First-principles data

Crystal & Space group & Theory & Result \\
\hline
Pd2ZrIn & P63/mmc & r2SCAN meta-GGA & interband ε2 (3 eV) 16; interband ε2 (5 eV) 6.9 \\
Sr$_{2}$CoO$_{6}$H$_{6}$ & P2$_{1}$/c & r2SCAN+U & electron density of states mass 17 m_e; effective density of conduction states at 300 K 1.8e+21 per cm³; distance to the next conduction band of its spin 0.20 eV; hole mass 10 m_e; hole density of states mass 10 m_e; effective density of valence states at 300 K 8.1e+20 per cm³ \\